Crystal; Space group; System; Functional; Lattice contribution to the thermal conductivity along a within one grain of size 100 nm [W/mK]; Lattice thermal conductivity κL of an individual 100 nm crystallite along the b axis [W/mK]; Intragranular κ_lat along the c axis (grain size 100 nm) [W/mK]
MgFeRhO4; P4_122; T = 300 K; r2SCAN+U; 12; 12; 13
Sr2CaO3; P-3m1; at 300 K; DFT (r2SCAN); 5.3; 5.3; 4.2
Nd3UO6Cl3; P63/m; at 600 K; DFT (r2SCAN); 0.73; 0.73; 1.5
lithium dihydrogen arsenate (LiH2AsO4); Pna2_1; T = 300 K; DFT (r2SCAN); 1.4; 1.6; 1.6
AcHS; P6_3/mmc; T = 600 K; DFT (r2SCAN); 3.0; 3.0; 2.2
MgAl2TeSe3; P1; at 600 K; r2SCAN+rVV10; 2.0; 2.1; 2.6
xenotime-type lutetium phosphate; -; T = 300 K; DFT (r2SCAN); 7.8; 7.8; 9.6
GaP; P42/mnm; at 600 K; DFT (r2SCAN); 7.7; 7.7; 12
BaPr2In2O7; P4_2/mnm; T = 300 K; DFT (r2SCAN); 2.4; 2.4; 1.7
niobium tetrachloride (NbCl4); C2/m; T = 300 K; r2SCAN+rVV10; 0.66; 5.4; 0.72
Li2PdP2O7; Imma; T = 600 K; DFT (r2SCAN); 1.9; 2.9; 1.4
Ba2SrCaS4; P2/m; T = 300 K; r2SCAN+rVV10; 2.5; 3.0; 2.2
olivine-type NaLuSiO4; -; T = 300 K; DFT (r2SCAN); 3.0; 4.8; 3.6
Cs3BAs2; C2/c; at 300 K; r2SCAN+rVV10; 0.39; 0.29; 0.37
Na3SnSi3O9F; C2/m; T = 300 K; DFT (r2SCAN); 2.1; 1.8; 2.2
α-La2WO6; -; T = 300 K; DFT (r2SCAN); 1.4; 0.98; 1.4